First-principles data

* La$_{4}$Ag$_{3}$Si [P4/mmm]: r2SCAN net magnetization 0.023 T, spin polarisation at the Fermi level 21 %
* Ti$_{3}$Ir$_{2}$Pd [P4/mmm]: r2SCAN net magnetization 0.18 T, spin polarisation at the Fermi level 27 %
* Zr$_{5}$Cu$_{4}$Al [P4/mmm]: r2SCAN net magnetization 0.15 T, spin polarisation at the Fermi level -2 %
* Fe2Pt2Cu3 [C2/m]: r2SCAN net magnetization 0.88 T, spin polarisation at the Fermi level -39 %
* Cr$_{2}$UVO$_{8}$ [Cmmm]: r2SCAN+U net magnetization 0.62 T
* Mn3Ru4Ga [Pmmm]: r2SCAN net magnetization 0.37 T, spin polarisation at the Fermi level 11 %
* Sr$_{2}$RhPuO$_{6}$ [P2$_{1}$/c]: r2SCAN net magnetization 0.26 T
* KCr$_{2}$Se$_{4}$ [P2/m]: r2SCAN+rVV10 net magnetization 0.35 T, spin polarisation at the Fermi level 65 %
* MgCoIn$_{2}$ [Cmcm]: r2SCAN net magnetization 0.15 T, spin polarisation at the Fermi level 5 %
* La3Ni2 [C2/m]: r2SCAN net magnetization 0.030 T, spin polarisation at the Fermi level 6 %
* C$_{2}$H$_{10}$F$_{10}$N$_{2}$Np$_{2}$ [C2/c]: r2SCAN+rVV10 net magnetization 0.29 T
* GeVF$_{5}$ [C2/c]: r2SCAN+U net magnetization 0.24 T